First-principles data

Crystal & Symmetry & System & Method & Moles of H atoms taken up per mole of host formula units \\
\hline
La2OSe2 & P21/c & element: H & the filling of voids (a learned potential's choice of filling) & 1 \\